1. Pb₄Cs₃F₁₂ (Im3̄m): r2SCAN field gradient Vzz (F) 7.67 ×10²¹ V/m², field gradient's asymmetry (F) 0.05
2. Ca2MgNi3As4 (P-4m2): r2SCAN mean Bader charge (Ca) 1.42 e, mean Bader charge (Mg) 1.60 e, mean Bader charge (Ni) -0.19 e, mean Bader charge (As) -0.97 e
3. Bi₄Y₅Te (I4/m): r2SCAN+rVV10 colour CIELAB (L*) 70, colour CIELAB (a*) -1, colour CIELAB (b*) 1, colour CIELAB (C*) 1
4. Cu₂UBa₂As₄ (C2/m): r2SCAN+rVV10 sizes of spin moments (with spin-orbit coupling, U) 1.51 μB
5. Ba2InAl4Ge3 (P-4m2): r2SCAN electrons per atom (filled shells, Al 3p) 2.1, band centre from the Fermi level (filled shells, Al 3p) -4.14 eV, electrons per atom (filled shells, Ge 4s) 1.4, band centre from the Fermi level (filled shells, Ge 4s) -8.93 eV, electrons per atom (filled shells, Ge 4p) 3.1, band centre from the Fermi level (filled shells, Ge 4p) -3.46 eV
6. Rb3Na2RhF9 (P-3m1): r2SCAN energy above hull 27 meV/atom, cohesive energy 3.80 eV/atom, density 3.95 g/cm³
7. Rb₃AsO₃ (P2₁3): r2SCAN shifted to the HSE06 gap refractive index at long wavelengths 1.71, electronic permittivity 2.94, refractive index at 589 nm 1.75, Abbe number 26, onset of direct absorption at 1 per μm 4.53 eV, calculated onset above band gap 0.00 eV
8. HgRaF₅ (Immm): r2SCAN electrons per atom (filled shells, Hg 5d) 9.5, band centre from the Fermi level (filled shells, Hg 5d) -5.21 eV, electrons per atom (filled shells, F 2p) 5.7, band centre from the Fermi level (filled shells, F 2p) -2.58 eV
9. (NH3OH)Cl (P21/c): r2SCAN+rVV10 field gradient Vzz (N) 8.49 ×10²¹ V/m², field gradient's asymmetry (N) 0.06, quadrupole coupling size (N) 4.20 MHz, highest NQR line (N) 3.21 MHz, field gradient Vzz (Cl) -1.71 ×10²¹ V/m², field gradient's asymmetry (Cl) 0.97
10. AuAgSe (C2/m): r2SCAN resistivity times mean free path along worst axis 208 ×10⁻¹⁶ Ω m²
11. ZrGd₂O₅ (Cmcm): r2SCAN mean spins with what they induce (Gd) 7 μB
12. Au₂Er₅Sb (I4/mcm): r2SCAN width of hyperbolic range 0.00 eV, mean interband ε2 from 800 to 2500 nm 35